First-principles data

- rubidium platinum silicide Rb2PtSi2 (P-3m1): r2SCAN meta-GGA (remark: doubtful: the gap is so narrow that the bands may be inverted) mean electron effective mass 0.19 m_e
- GeSi7 (P-4m2), biaxial ε∥ = -2%, (001) plane: DFT (PBE) mean electron effective mass 0.39 m_e
- Ba3ZrTi2O9 (Pmm2), -2.4% uniaxial strain along [010]: DFT (PBEsol) mean electron effective mass 0.76 m_e
- ScSbSe3, ultrathin sheet: DFT (PBEsol) mean electron effective mass 0.19 m_e
- β-Si3N4 (P63/m): DFT (PBEsol) mean electron effective mass 0.50 m_e; vs experiment: Si3N4 (amorphous): electron mass 0.5 m_e (film, approximate value)
- HfGe2SiO8 (P3m1): r2SCAN meta-GGA mean electron effective mass 0.54 m_e
- lanthanum yttrium lutetium oxide LaYLu2O6 (R32), at 8 GPa: r2SCAN meta-GGA mean electron effective mass 0.58 m_e
- indium aluminum antimonide InAl2Sb3 (P3m1): r2SCAN meta-GGA (remark: doubtful) mean electron effective mass 0.08 m_e